DFT results

| Crystal | Case | Theory | Nearest-neighbour distance from the molecule's Hf to surface Ru [angstrom] | Height of the precursor Hf atom above the topmost heavy atom of the undisturbed layer [angstrom] | Bader net charge of the adsorbate [e] |
|---|---|---|---|---|---|
| pristine Ru(0001) | tetrakis(ethylmethylamido)hafnium adsorbed on a full inhibitor layer of aniline (bound by aniline → C6H6N* + ½ H2; 1.9 per nm²), less one molecule per cell,, lateral cell area: 1.57 nm² | r²SCAN+rVV10 | 2.88 | 0.4 | 0.06 |